First-principles data

monoclinic (P21/c) HfO2 with Ba on 3.12% of the cation sites and compensating vacancies on 1.56% of the O sites, clamped to the polar phase's (111) plane at +2% biaxial strain, in its own lowest orientation, one quasi-random Hf31BaO63 cell by r2SCAN meta-GGA (remark: not checked against measurements) → average clamped static dielectric constant 18.9, static permittivity normal to the film at fixed strain, with its long axis at about 55° to the film's normal, its twofold axis at about 55° to the film's normal and the normal within its obtuse angle 20.1, ε∞ (mean) 4.66, lowest principal static dielectric constant at constant strain 15.6, intermediate principal value of the clamped static dielectric tensor 20.3, ε_max^S (static, largest principal value) 20.7
amorphous SiBCN containing 8 atomic percent hydrogen (modeled as Si28B24N54C8H10), reaction Si-N + H2 → Si-H + H-N of one molecule with one Si-N bond, at one 1.9 Å bond picked for a low product, with the attacked Si bonded to 3 N and 1 C, and the leaving N to 1 B and 2 Si at angles of 103° and 154° to the bond, at the transition state by r2SCAN+rVV10 (remark: the glass is a bond-switching model; other bonds change too) → distance of the departing nitrogen atom from the attacked silicon atom 2.38 angstrom, Si(attacked)–H(attacking, from the molecule) distance 2.16 angstrom, H–H separation between the attacking and transferring atoms of the molecule 0.76 angstrom, N···H distance (leaving atom to transferred atom) 2.09 angstrom